DFT results

Ba2InNbO6 in P4/mmm, +1% biaxial strain in the (001) plane
functional: PBE
remark: doubtful
hole mass (harmonic mean over directions): 0.648 m_e

SnSi2O6 in C222, +1.5% biaxial strain in the (100) plane
functional: r2SCAN
hole mass (harmonic mean over directions): 2.070 m_e

Sn2GaTaO6 in P4/mmm
functional: mBJ
remark: doubtful
hole mass (harmonic mean over directions): 0.599 m_e

ScAlO3 in Cm, -1.2% uniaxial strain along [001]
functional: PBEsol
hole mass (harmonic mean over directions): 3.040 m_e
energy relative to the unstrained cell: 0.781 meV/atom
uniaxial stress, positive in tension: -1.685 GPa

WMoTe4 in P-6m2, +2% biaxial strain in the (0001) plane
functional: SCAN
remark: doubtful
hole mass (harmonic mean over directions): 1.185 m_e

Cd5HgS5Se in P3m1
functional: LAK
hole mass (harmonic mean over directions): 0.429 m_e

GeSi2O6 in C2/c
functional: PBE
hole mass (harmonic mean over directions): 2.243 m_e

ordered NaZnAs0.25P0.75 in P-43m
functional: r2SCAN
hole mass (harmonic mean over directions): 0.177 m_e

ordered GaP0.25As0.75 in Amm2, -1.5% biaxial strain in the (001) plane
functional: PBEsol
hole mass (harmonic mean over directions): 0.116 m_e
energy relative to the unstrained cell: 3.880 meV/atom
mean in-plane stress, positive in tension: -1.919 GPa

Cs4SnS4 in P-43m
functional: LDA
remark: doubtful
hole mass (harmonic mean over directions): 1.714 m_e

In2GaYN4 in Pm, at 3 GPa
functional: LDA
hole mass (harmonic mean over directions): 1.857 m_e

ordered Si0.5Ge0.5 in C2/c
functional: GFN1-xTB (tight binding)
hole mass (harmonic mean over directions): 0.179 m_e